Calculated properties

Crystal	Space group	System	Method	Remark	Result	observed
PtNiCu	P3m1	-	PET-OMat-S (machine-learned potential)	-	arithmetic mean of the Voigt and Reuss shear moduli 79.40 GPa; Hill-averaged Young's modulus 209.3 GPa; elastic tensor component C$_{11}$ 338.4 GPa; elastic tensor component C$_{12}$ 137.7 GPa; elastic tensor component C$_{13}$ 117.2 GPa; elastic tensor component C$_{33}$ 309.0 GPa	-
TaTiNb2Re4	P2/m	1 + 1 superlattice	MACE-MPA-0 (machine-learned potential)	-	arithmetic mean of the Voigt and Reuss shear moduli 115.1 GPa; Hill-averaged Young's modulus 305.9 GPa; ν$_H$ 0.329; polycrystalline P-wave velocity 5.481 km s⁻¹; isotropic aggregate V$_S$ 2.766 km s⁻¹; θ$_D$ from the mean sound velocity 366.4 K	-
LiTi2O3	P-3m1	-	SevenNet-l3i5 (machine-learned potential)	-	arithmetic mean of the Voigt and Reuss shear moduli 47.94 GPa; Hill-averaged Young's modulus 128.5 GPa; elastic tensor component C$_{11}$ 221.5 GPa; elastic tensor component C$_{12}$ 124.5 GPa; elastic tensor component C$_{13}$ 94.75 GPa; elastic tensor component C$_{33}$ 162.9 GPa	-
GeK$_2$Sb$_2$Sn	#156	2:2 superlattice	DFT (PBEsol)	-	arithmetic mean of the Voigt and Reuss shear moduli 15.05 GPa; Hill-averaged Young's modulus 37.68 GPa; ν$_H$ 0.252; polycrystalline P-wave velocity 3.278 km s⁻¹; isotropic aggregate V$_S$ 1.888 km s⁻¹; θ$_D$ from the mean sound velocity 193.4 K	-
MnCo2Ni	P3m1	-	MEAM (force field)	-	arithmetic mean of the Voigt and Reuss shear moduli 76.28 GPa; Hill-averaged Young's modulus 201.2 GPa; elastic tensor component C$_{11}$ 296.8 GPa; elastic tensor component C$_{12}$ 137.0 GPa; elastic tensor component C$_{13}$ 123.4 GPa; elastic tensor component C$_{33}$ 302.9 GPa	-
Cd$_2$SSe$_2$TeZn$_2$	#156	1:1 superlattice	Stillinger-Weber (force field)	-	arithmetic mean of the Voigt and Reuss shear moduli 32.47 GPa; Hill-averaged Young's modulus 83.88 GPa; elastic tensor component C$_{11}$ 117.1 GPa; elastic tensor component C$_{12}$ 49.90 GPa; elastic tensor component C$_{13}$ 39.75 GPa; elastic tensor component C$_{33}$ 112.2 GPa	-
WMoSe4	P-6m2	-	GFN1-xTB (tight binding)	-	arithmetic mean of the Voigt and Reuss shear moduli 29.73 GPa; Hill-averaged Young's modulus 74.28 GPa; elastic tensor component C$_{11}$ 152.9 GPa; elastic tensor component C$_{12}$ 25.51 GPa; elastic tensor component C$_{13}$ 9.90 GPa; elastic tensor component C$_{33}$ 76.71 GPa	-
GaIrRe$_6$	#129	2:2 superlattice	PET-OMat-S (machine-learned potential)	-	arithmetic mean of the Voigt and Reuss shear moduli 92.91 GPa; Hill-averaged Young's modulus 250.0 GPa; ν$_H$ 0.346; polycrystalline P-wave velocity 4.550 km s⁻¹; isotropic aggregate V$_S$ 2.210 km s⁻¹; θ$_D$ from the mean sound velocity 299.5 K	-
BiGaInSb	#160	1:1 superlattice	PET-MAD-S 1.6 (machine-learned potential)	-	arithmetic mean of the Voigt and Reuss shear moduli 21.49 GPa; Hill-averaged Young's modulus 54.50 GPa; elastic tensor component C$_{11}$ 69.95 GPa; elastic tensor component C$_{12}$ 24.68 GPa; elastic tensor component C$_{13}$ 21.13 GPa; elastic tensor component C$_{33}$ 78.99 GPa	-
Al2SbAs	Pca21	2 + 2 superlattice	PET-OMat-S (machine-learned potential)	-	arithmetic mean of the Voigt and Reuss shear moduli 32.42 GPa; Hill-averaged Young's modulus 81.82 GPa; ν$_H$ 0.262; empirically estimated Vickers hardness 4.896 GPa; polycrystalline P-wave velocity 5.072 km s⁻¹; isotropic aggregate V$_S$ 2.881 km s⁻¹	-
Ge$_4$NiPdPt$_2$	#6	1:1 superlattice	SevenNet-l3i5 (machine-learned potential)	-	arithmetic mean of the Voigt and Reuss shear moduli 28.27 GPa; Hill-averaged Young's modulus 79.06 GPa; ω$_{max}$(Γ) of the simulation cell 230.9 cm⁻¹	-
ordered PdSi$_{0.5}$Ge$_{0.5}$	#14	2:2 superlattice	PET-OMAD-S (machine-learned potential)	-	arithmetic mean of the Voigt and Reuss shear moduli 50.90 GPa; Hill-averaged Young's modulus 136.8 GPa; ν$_H$ 0.344; polycrystalline P-wave velocity 4.985 km s⁻¹; isotropic aggregate V$_S$ 2.434 km s⁻¹; θ$_D$ from the mean sound velocity 329.0 K	-
Al$_2$AsGa$_2$P$_2$Sb	#5	1:1 superlattice	PET-OMat-S (machine-learned potential)	-	arithmetic mean of the Voigt and Reuss shear moduli 39.53 GPa; Hill-averaged Young's modulus 98.53 GPa; ω$_{max}$(Γ) of the simulation cell 408.9 cm⁻¹; ν$_H$ 0.246; empirically estimated Vickers hardness 5.969 GPa; polycrystalline P-wave velocity 5.434 km s⁻¹	-
TiMo2RuC2	Imm2	-	PET-OMAD-S (machine-learned potential)	-	arithmetic mean of the Voigt and Reuss shear moduli 111.2 GPa; Hill-averaged Young's modulus 287.0 GPa; ω$_{max}$(Γ) of the simulation cell 697.8 cm⁻¹; ν$_H$ 0.291; polycrystalline P-wave velocity 6.673 km s⁻¹; isotropic aggregate V$_S$ 3.625 km s⁻¹	-
CHfMo$_2$N$_3$Ti	#156	1:1 superlattice	MACE-MPA-0 (machine-learned potential)	-	arithmetic mean of the Voigt and Reuss shear moduli 107.2 GPa; Hill-averaged Young's modulus 287.6 GPa; elastic tensor component C$_{11}$ 460.4 GPa; elastic tensor component C$_{12}$ 192.0 GPa; elastic tensor component C$_{13}$ 201.7 GPa; elastic tensor component C$_{33}$ 645.0 GPa	-
HfTiC2	P-6m2	-	MACE-MPA-0 (machine-learned potential)	doubtful: it relaxed to a cell whose proportions differ from the given one's by over 8%	arithmetic mean of the Voigt and Reuss shear moduli 135.3 GPa; Hill-averaged Young's modulus 339.4 GPa; elastic tensor component C$_{11}$ 430.1 GPa; elastic tensor component C$_{12}$ 139.1 GPa; elastic tensor component C$_{13}$ 128.9 GPa; elastic tensor component C$_{33}$ 416.9 GPa	-
L10 NiPd	-	1:1 superlattice	MEAM (force field)	-	arithmetic mean of the Voigt and Reuss shear moduli 66.09 GPa; Hill-averaged Young's modulus 177.5 GPa; ν$_H$ 0.343; polycrystalline P-wave velocity 5.140 km s⁻¹; isotropic aggregate V$_S$ 2.515 km s⁻¹; θ$_D$ from the mean sound velocity 356.6 K	-
CuFe$_2$NiPt$_4$	#123	1:1 superlattice	MACE-MPA-0 (machine-learned potential)	not the ground state	arithmetic mean of the Voigt and Reuss shear moduli 83.20 GPa; Hill-averaged Young's modulus 221.0 GPa; elastic tensor component C$_{11}$ 355.1 GPa; elastic tensor component C$_{12}$ 126.0 GPa; elastic tensor component C$_{13}$ 180.7 GPa; elastic tensor component C$_{33}$ 254.1 GPa	-
As$_4$In$_6$PSb	#156	1:1 superlattice	PET-OMAD-S (machine-learned potential)	-	arithmetic mean of the Voigt and Reuss shear moduli 23.78 GPa; Hill-averaged Young's modulus 61.96 GPa; elastic tensor component C$_{11}$ 88.39 GPa; elastic tensor component C$_{12}$ 36.51 GPa; elastic tensor component C$_{13}$ 31.16 GPa; elastic tensor component C$_{33}$ 96.89 GPa	-
C$_4$GePb$_2$Si	#156	1:1 superlattice	PET-OMat-S (machine-learned potential)	-	arithmetic mean of the Voigt and Reuss shear moduli 84.08 GPa; Hill-averaged Young's modulus 205.6 GPa; ω$_{max}$(Γ) of the simulation cell 819.0 cm⁻¹	-
zinc-blende AlAs	F-43m	-	DFT (PBEsol)	-	arithmetic mean of the Voigt and Reuss shear moduli 39.38 GPa; Hill-averaged Young's modulus 100.0 GPa; elastic tensor component C$_{11}$ 107.8 GPa; elastic tensor component C$_{12}$ 54.57 GPa; elastic tensor component C$_{44}$ 51.23 GPa	shear modulus = 42.4 GPa, Young's modulus = 116 GPa, C11 = 120 GPa, C12 = 57 GPa, C44 = 59.4 GPa (cubic, 298 K)
BaO$_6$SrW$_2$	#123	-	PET-OMat-S (machine-learned potential)	-	arithmetic mean of the Voigt and Reuss shear moduli 57.69 GPa; Hill-averaged Young's modulus 153.5 GPa; elastic tensor component C$_{11}$ 248.2 GPa; elastic tensor component C$_{12}$ 108.0 GPa; elastic tensor component C$_{13}$ 100.8 GPa; elastic tensor component C$_{33}$ 243.8 GPa	-
HfSSe	#156	3:3 superlattice	PBE+D3(BJ)	-	arithmetic mean of the Voigt and Reuss shear moduli 28.16 GPa; Hill-averaged Young's modulus 68.26 GPa; ν$_H$ 0.212	-
AlAs$_3$GaIn	#7	2:2 superlattice	PET-OMat-S (machine-learned potential)	-	arithmetic mean of the Voigt and Reuss shear moduli 33.39 GPa; Hill-averaged Young's modulus 83.81 GPa	-